Calculated properties

sulvanite Cu3S4V, neutral point defect v_S, S-rich | r²SCAN | formation energy of the unrelaxed defect 3.87 eV | variation of the total magnetic moment 0.0 Bohr magnetons
low quartz (O2Si), Ga_Si–S_O | HSE (remark: Ga_Si–S_O(+3) has rearranged away from the named sites; Ga_Si–S_O(+3) may not be converged; S_O(+2) may not be converged; the host may rearrange around S_O(+2)) | E_bind (positive if bound) for Ga_Si^+ + S_O^2+ ⇌ (Ga_Si–S_O)^3+ 4.65 eV
orthorhombic LaO3Rh, (001) facet, terminated by 2 O over O | r²SCAN | onset of empty surface states below the bulk CB edge 0.30 eV | azimuthally averaged tensile surface stress 1.0 N/m
orthorhombic CuO2Sr, (010) facet, terminated by O over Sr | r²SCAN | sphere-integrated magnetic moment of the topmost copper atoms 0.48 Bohr magnetons
tetragonal Ir8Mn (I4/mmm, #139), (100) facet, terminated by a half-occupied layer of MnIr2 over 3 Ir | r²SCAN | E_surf 2.90 J/m2
orthorhombic BaO7Si2Zn2 (Cmcm, #63), point defect V_Si, in the growth environment that most promotes this defect | r2SCAN with HSE06 band edges | defect formation energy of the -4 charge state for E_F at the valence band edge 18.28 eV
Rh2O3(III)-type In2O3, neutral point defect V_O, 8c position, (x, y, z) = (0.21, 0.52, 0.88), oxygen-rich environment | r²SCAN | formation energy of the unrelaxed defect 4.18 eV | variation of the total magnetic moment 0.0 Bohr magnetons
rock-salt PbSe (Fm-3m, #225), point defect Pb_i, in the growth environment that most promotes this defect | r2SCAN+rVV10 with HSE06 band edges (remark: further charges may be stable) | defect formation energy of the +2 charge state for E_F at the valence band edge 1.18 eV | defect formation energy of the +1 charge state for E_F at the valence band edge 1.90 eV | defect formation energy of the 0 charge state for E_F at the valence band edge 2.62 eV